DFT results

crystal; system; functional; remark; mean length of the bonds involved in the stretch [angstrom]
(OH + H)/Si(100)-(2×1) with one pair on every dimer and all pairs oriented alike along the row; "band of the symmetric Hf-O stretch of O bonded to Hf and Si (mixed with the Si-O stretch of O bonded to Hf and Si; one mode per cell) at the reacting site after the step O-H* + O-HfCl3* → (O)2HfCl2* + HCl (earlier: HfCl4 binds at O-H and loses Cl as HCl), A_cell = 1.2 nm²"; rev-vdW-DF2; the product may have lower forms; 1.929
p(2×2)-O on Ru(0001) at a quarter monolayer in hcp hollows; "band of the C-H stretch of CH3 bonded to Al and Ru (the lower in wavenumber of 2 such; one mode per cell) at the reacting site after the step AlMe3 → AlMe2* + Me*, A_cell = 1.0 nm²"; rev-vdW-DF2; the product may have lower forms; 1.116